Computed values

Crystal; System; Theory; Remark; Result
ZrCl4 adsorbed on Si(100)-(2×1), with one H on each dimer atom; coverage 0.85 per nm², intact; CCSD(T)-corrected RPA+rSE//r2SCAN+rVV10; not checked against measurements; adsorption energy (negative if bound) -0.53 eV
gas-phase reaction Rh(acac)(cod) → Rh(cyclo[CH2CH2CHCHCH2CHCHCH])(acac) + H; acac: acetylacetonate, cod: 1,5-cyclooctadiene; a collision-limit estimate on ωB97M(2)//PBE0-D3(BJ) with Lindemann falloff; not checked against measurements; log10 of an upper bound on the rate constant in s⁻¹ (300 °C, in 100 Pa of N2) -16.5
the gas-phase ion-pair formation e⁻ + TaH3 → TaH2⁺ + H⁻ + e⁻; -; B2GP-PLYP-D3(BJ)//ωB97X-D3(BJ); not checked against measurements; thermochemical threshold energy at 0 K 9.94 eV
Pt(CH₃)₂ + SiH₂Cl₂ → PtH(SiHCl₂)(CH₃)₂ (gas phase, oxidative addition); -; ωB97X-D3(BJ); -; "Hirshfeld charge on the Pt in the first reactant 0.17 e; Si-H distance (reacting bond in the second reactant) 1.47 Å; Si-H Mayer bond order (reacting bond in the second reactant) 0.94; Hirshfeld charge on the Si in the second reactant 0.35 e"
gaseous Ni(NH2)⁻; triplet, anion of: amidonickel; ωB97X-D3(BJ); a ground state's spin is unsure; Ni-N distance 1.863 Å
Mo(NH₃)Cl₂* → Mo(HCl)(NH₂)Cl* on the Mo/N-terminated β-Mo₂N(001) surface; -; r2SCAN+rVV10//rev-vdW-DF2; the same calculation in rev-vdW-DF2 missed its lab check; activation barrier from the adsorbed reactant 1.79 eV
otherwise H-covered Si(110); "reaction SiH2CH3* + H* → SiH2* + CH4(g) (elimination from an adsorbed fragment; the group's CH3 leaves with the other site's H) at two bonded surface atoms (Ge-SiH2CH3 and Ge-H), 1.25 nm² cell"; r2SCAN+rVV10; -; "change in the cell's outward dipole (at the transition state, from the surface before the step) 0.45 e Å; Hirshfeld charge of the reacting Ge atom (at the transition state) -0.07 e; Hirshfeld charge of the reacting H atom (at the transition state) 0.03 e; Hirshfeld charge of the reacting Si atom (at the transition state) 0.29 e; Hirshfeld charge of the reacting C atom (at the transition state) -0.13 e"
the reaction Rh(acac)(cod)(g) + 3/2 CH3CH(CH3)OH(g) → Rh(s) + 3/2 CH3C(CH3)O(g) + CH2CO(g) + 5 C2H4(g) + CO(g); acac: acetylacetonate, cod: 1,5-cyclooctadiene; optB88-vdW//rev-vdW-DF2; this method missed its lab check, putting depositions too far uphill; "electronic reaction energy 5.69 eV; reaction free energy with each gas at 1 bar (200 °C) -0.05 eV; reaction free energy with each gas at 1 bar (300 °C) -1.12 eV; reaction free energy with each gas at 1 bar (400 °C) -2.17 eV"
single H atom on pristine freestanding graphene; where the atom lands; rev-vdW-DF2 on r2SCAN+rVV10 geometries; -; net spin moment 0.99 μB
elementary step cyclo[C(C(CH₃)₂)CHCHC(CH₃)CHCH]* + O* -> cyclo[C(C(CH₂)(CH₃))CHCHC(CH₃)CHCH]* + OH* on the Ru(101̄1) surface; -; rev-vdW-DF2; -; "C-H distance in the transition state (breaking bond) 1.39 Å; H-O distance in the transition state (forming bond) 1.34 Å; magnitude of the transition state's imaginary frequency (rigid slab) 1424 cm-1; net Bader charge on the adsorbate in the transition state -1.19 e; zero-point correction to the forward barrier -0.15 eV"
gas-phase reaction SiBr(CH3)3 → Si(CH2)(CH3)2 + HBr; -; transition-state theory on CCSD(T)//PBE0-D3(BJ) with Lindemann falloff; "the same calculation in ωB97M-V missed its lab check on main-group rates; the saddle lies below the separated products"; log10 of the rate constant in s⁻¹ (300 °C, in 100 Pa of N2) -13.8
reaction 3 MoBr4(g) + 7 SiHCl3(g) + H2(g) → Mo3Si(s) + 6 SiBr2Cl2(g) + 9 HCl(g); -; ωB97M(2) with measured sublimation enthalpies and rev-vdW-DF2's formation energy of the solid; the same calculation in ωB97M-V missed its lab check; reaction enthalpy at 298 K -2.61 eV